First-principles data

Task: estimate the r²SCAN+rVV10 result for KNa2BiBr6 (R3).
Answer: electrons per atom (filled shells, K 3p) 6.0, band centre from the valence band top (filled shells, K 3p) -11.86 eV, electrons per atom (filled shells, Bi 6s) 2.0, band centre from the valence band top (filled shells, Bi 6s) -9.11 eV, electrons per atom (filled shells, Bi 6p) 2.0 and electrons per atom (filled shells, Br 4p) 5.6

Q: What does r²SCAN give for La$_{3}$Rh$_{9}$GeB$_{2}$ (P-3m1, no. 164)?
A: The electrons per atom (filled shells, Ge 4s) is 1.3, the band centre from the Fermi level (filled shells, Ge 4s) is -9.71 eV, the electrons per atom (filled shells, Ge 4p) is 2.8, the band centre from the Fermi level (filled shells, Ge 4p) is -3.72 eV, the electrons per atom (filled shells, B 2p) is 2.3 and the band centre from the Fermi level (filled shells, B 2p) is -4.37 eV.

Q: What does r²SCAN give for K$_{2}$Be$_{5}$As$_{4}$ (Cmcm, no. 63)?
A: The electrons per atom (filled shells, K 3p) is 6.0, the band centre from the valence band top (filled shells, K 3p) is -14.47 eV, the electrons per atom (filled shells, As 4s) is 1.3, the band centre from the valence band top (filled shells, As 4s) is -10.77 eV, the electrons per atom (filled shells, As 4p) is 3.8 and the band centre from the valence band top (filled shells, As 4p) is -2.84 eV.

Task: estimate the r²SCAN result for TlUSbO$_{6}$ (Imma, no. 74).
Answer: electrons per atom (filled shells, Tl 6s) 1.9, band centre from the valence band top (filled shells, Tl 6s) -2.98 eV, electrons per atom (filled shells, Tl 6p) 0.4, band centre from the valence band top (filled shells, Tl 6p) -2.30 eV, electrons per atom (filled shells, U 6d) 1.7 and band centre from the valence band top (filled shells, U 6d) -3.34 eV

Q: What does r²SCAN give for PtIn$_{6}$Si$_{2}$O$_{9}$ (Fm-3m, no. 225)?
A: The electrons per atom (filled shells, Si 3p) is 0.9, the band centre from the valence band top (filled shells, Si 3p) is -5.83 eV, the electrons per atom (filled shells, O 2p) is 5.0 and the band centre from the valence band top (filled shells, O 2p) is -4.22 eV.

Task: estimate the r²SCAN result for Nb₂Co₂AlBi (No. 122).
Answer: electrons per atom (filled shells, Nb 4d) 4.3, band centre from the valence band top (filled shells, Nb 4d) -1.97 eV, electrons per atom (filled shells, Co 3d) 7.9, band centre from the valence band top (filled shells, Co 3d) -1.56 eV, electrons per atom (filled shells, Al 3p) 2.4 and band centre from the valence band top (filled shells, Al 3p) -2.00 eV

Q: What does r²SCAN+U give for Ni$_{5}$ZrO$_{4}$(BO$_{3}$)$_{2}$ (Pmc2$_{1}$, no. 26)?
A: The electrons per atom (filled shells, Ni 3d) is 8.2, the band centre from the valence band top (filled shells, Ni 3d) is -3.55 eV, the electrons per atom (filled shells, Zr 4d) is 1.8, the band centre from the valence band top (filled shells, Zr 4d) is -6.02 eV, the electrons per atom (filled shells, B 2p) is 1.0 and the band centre from the valence band top (filled shells, B 2p) is -6.53 eV.

Q: What does r²SCAN give for Zr2Ni2Pd (P4/mbm)?
A: The electrons per atom (filled shells, Zr 4d) is 3.1, the band centre from the Fermi level (filled shells, Zr 4d) is -2.49 eV, the electrons per atom (filled shells, Ni 3d) is 8.8, the band centre from the Fermi level (filled shells, Ni 3d) is -2.30 eV, the electrons per atom (filled shells, Pd 4d) is 9.2 and the band centre from the Fermi level (filled shells, Pd 4d) is -3.24 eV.

Task: estimate the r²SCAN+rVV10 result for La2Si2I (Imma).
Answer: electrons per atom (filled shells, La 5d) 2.2, band centre from the Fermi level (filled shells, La 5d) -2.81 eV, electrons per atom (filled shells, La 4f) 0.2, band centre from the Fermi level (filled shells, La 4f) -2.24 eV, electrons per atom (filled shells, Si 3p) 2.7 and band centre from the Fermi level (filled shells, Si 3p) -3.08 eV

Task: estimate the r²SCAN result for LaAu3Ga2 (C2/m).
Answer: electrons per atom (filled shells, La 5d) 2.1, band centre from the Fermi level (filled shells, La 5d) -2.59 eV, electrons per atom (filled shells, La 4f) 0.2, band centre from the Fermi level (filled shells, La 4f) -2.09 eV, electrons per atom (filled shells, Au 5d) 9.6 and band centre from the Fermi level (filled shells, Au 5d) -4.78 eV

Q: What does r²SCAN give for RbLiBaF4 (Cmcm)?
A: The electrons per atom (filled shells, Rb 4p) is 6.0, the band centre from the valence band top (filled shells, Rb 4p) is -6.87 eV, the electrons per atom (filled shells, Ba 5p) is 5.9, the band centre from the valence band top (filled shells, Ba 5p) is -8.74 eV, the electrons per atom (filled shells, F 2p) is 5.8 and the band centre from the valence band top (filled shells, F 2p) is -0.87 eV.

Task: estimate the r²SCAN result for NaMnP (P4/nmm).
Answer: electrons per atom (filled shells, Mn 3d) 5.6, band centre from the valence band top (filled shells, Mn 3d) -2.93 eV, electrons per atom (filled shells, P 3p) 4.5 and band centre from the valence band top (filled shells, P 3p) -2.84 eV